First-principles data

crystal; space group; case; functional; result
GaAlS2; C2/c; -; r²SCAN; "density ρ 2.75 g/cm³; formation energy with respect to competing phases 145 meV/atom; cohesive energy 3.91 eV/atom"
ordered AgGaTe1.5Se0.5; C2; -; strained cells' levels (r2SCAN, without spin-orbit coupling); electron deformation potential 6.1 eV
Mo7Tc; Im-3m; spin-orbit: if heavy; phonons alone in r2SCAN, at 300 K; "intrinsic (phonon-limited) resistivity ρ at room temperature 14.19 uOhm cm; r2SCAN electron mean free path at room temperature, including any spin-orbit correction 6.9 nm"
ScTeBr; Pmmn; -; rev-vdW-DF2; formation energy per atom -1.5 eV/atom